Simulation summary

We ran r2SCAN+rVV10 on bare buckled-dimer Ge(100), p(2×2) cell, following hydrogen adsorption to 3.1 × 10¹⁴ cm⁻² (1.28 nm² supercell) (remark: from a provisional projection) and found that its mean ICOHP of the intact back bonds to Ge before the modification (surface Ge bonded to 1 H of the added atoms) is -4.86 eV and its mean ICOHP of the intact back bonds to Ge after the modification (surface Ge bonded to 1 H of the added atoms) is -5.03 eV.